Simulation summary

the aqueous cleavage of the B-O bond of [B(OH)3-OSiH3]⁻ (a cluster model of borosilicate glass) by acid hydrolysis with H3O⁺, 3 further explicit waters, etchant at 1 mol/L, dissociative path / r²SCAN-D4/SMD//B3LYP-D4 (remark: this method missed its lab check) / free energy of the pre-reaction complex with respect to the isolated reactants at 25 °C: -25.9 kJ mol⁻¹ / Gibbs energy of the first transition state relative to the separated reactants (B-O breaks, 25 °C): -1.5 kJ/mol / G_rel of the intermediate (bond cleaved without replacement, T = 25 °C, isolated reactants as zero): -40.9 kJ mol⁻¹ / free energy of the second transition state (formation of the B–O bond) relative to the isolated reactants at 25 °C: -6.1 kJ mol⁻¹ / free energy of the product complex with respect to the isolated reactants at 25 °C: -12.4 kJ mol⁻¹
aqueous cleavage of the Si-Si bond of SiH2-SiH2 in the ring SiH2(SiH2)3 (a cluster model of amorphous silicon) by F⁻, 3 added explicit waters, c(etchant) = 1 mol/L, along the associative path / r²SCAN-D4/SMD//B3LYP-D4 (remark: this method missed its lab check) / free energy of the pre-reaction complex with respect to the isolated reactants at 25 °C: 23.9 kJ mol⁻¹ / G_rel of the 1st TS (forming Si–F bond, 25 °C, zero at separated reactants): 48.0 kJ mol⁻¹ / free-energy difference at 25 °C (first intermediate, an adduct, minus separated reactants): 36.0 kJ mol⁻¹ / ΔG‡ of TS2 (Si–Si scission, 25 °C) measured from the separated reactants: 40.9 kJ mol⁻¹ / Gibbs free energy of the second intermediate (bond cleaved, new group on the central atom) relative to the separated reactants at 25 °C: 33.3 kJ mol⁻¹ / INT3 free energy at 25 °C referenced to infinitely separated reactants (after bond scission, with a new group on the reaction center): 34.8 kJ mol⁻¹
Zn-O bond-breaking reaction between HF and Zn(OH)(H2O)2-OGa(OH)2(H2O) in water (model cluster for oxides of In, Ga, Zn or Sn, including IGZO and ITO), extra explicit waters: 3, etchant: 1 M, path: new group binds to the metal first / ωB97M-V/SMD//B3LYP-D4 (remark: this method missed its lab check; includes the metal's uptake of water; the metal may hold too few waters; forms with a further bridge, which can be much lower, were left out) / free energy of the pre-reaction complex with respect to the isolated reactants at 25 °C: -23.1 kJ mol⁻¹ / G_rel of the 1st TS (forming Zn–F bond, 25 °C, zero at separated reactants): -10.4 kJ mol⁻¹ / ΔG(INT) relative to isolated reactants (bond unbroken, new metal-bound group other than H₂O, T = 25 °C): -31.7 kJ mol⁻¹ / ΔG(isolated reactants → transition state 2) for cleavage of the Zn–O bond at 25 °C: -8.2 kJ mol⁻¹ / free energy of the product complex with respect to the isolated reactants at 25 °C: -25.2 kJ mol⁻¹
aqueous-phase reaction of F⁻ with SiH2(OH)–OSiH3 (HSQ cluster model) that breaks the Si–O bond, 3 added explicit waters, c(etchant) = 1 mol/L, along the associative path / r²SCAN-D4/SMD//B3LYP-D4 (remark: this method missed its lab check) / free energy of the pre-reaction complex with respect to the isolated reactants at 25 °C: 17.2 kJ mol⁻¹ / G_rel of the 1st TS (forming Si–F bond, 25 °C, zero at separated reactants): 38.3 kJ mol⁻¹ / ΔG(INT) vs. separated reactants (adduct, 25 °C): 19.9 kJ mol⁻¹ / free energy of the product complex with respect to the isolated reactants at 25 °C: 27.0 kJ mol⁻¹